compound	method	remark	result
fcc Cu (110)/rhombohedral ZnSnF6 (01-12) interface	r2SCAN+rVV10	this method failed a lab check: work of separation	work of separation 0.498 J/m²
rock-salt MgO (100) on rhombohedral RbTmS2 (0001)	r2SCAN+rVV10 with HSE06 band edges	4f levels left out	valence offset (film less substrate) -3.99 eV; conduction offset (film less substrate) -0.478 eV
cubic LaS (100)/cubic TiC (100) interface	r2SCAN+rVV10	-	work of separation 1.45 J/m²; shortest distance across 2.63 Å; contact potential -2.51 eV
a-Hf0.5Si0.5O1.22N0.52 in contact with 4H-SiC	dielectric-dependent PBE0	a learned potential made the glass	theoretical insulator gap 5.49 eV
YGe/Si (100) contact	r2SCAN with HSE06 band edges	-	electron barrier 0.281 eV; hole barrier 0.838 eV
fcc Pd (111)/β-W (111) interface	r2SCAN+rVV10	-	work of separation 5.50 J/m²; shortest distance across 2.53 Å; contact potential 0.893 eV
Fd-3m HfW2(100) on P-3m1 CaI2(0001)	r2SCAN+rVV10	-	shortest distance across 2.87 Å; interface dipole 0.910 eV
fcc Pt (110)/rhombohedral NaErS2 (0001) interface, coincidence cell 3	r2SCAN+rVV10	this method failed a lab check: work of separation	work of separation 0.926 J/m²